compound	theory	remark	energy difference between the substitutional Si–vacancy pair on W sites and the most stable state of Si there [eV]
in-plane Si diffusion in the Σ5 (210)/[001] symmetric tilt GB of BCC W	RPBE	the same calculation in r2SCAN missed its lab check; may depend on the cell's width	1.39